Calculated properties

ZnN6 (C2), -1.6% biaxial strain in the (001) plane by DFT (PBEsol) -> static dielectric constant 5.3
RbTlGe2Cl6 (R3) by DFT (PBEsol) -> static dielectric constant 17.4
tetragonal Li2LaAlO4 (I-42m, No. 121), +0.8% biaxial strain in the (110) plane by r2SCAN+D3(BJ) -> static dielectric constant 13.3
tetragonal PoAlGaS4 (I-4, No. 82) by DFT (PBEsol) -> static dielectric constant 13.0
monoclinic Be3Mg2CdSe6 (C2, No. 5) by DFT (PBEsol) -> static dielectric constant 8.8
monoclinic HfO2 (P21/c), +3% shear strain between [100] and [010] by DFT (r2SCAN) -> static dielectric constant 17.9; vs measured: unstrained HfO2 (monoclinic, P21/c): static permittivity 18 (298 K, approximate)
monoclinic Na2YInO4 (P2/m, No. 10) by DFT (PBEsol) -> static dielectric constant 13.1
BaCdF4 (Cmc21), on the lattice of BaMgF4 by DFT (PBEsol) -> static dielectric constant 8.5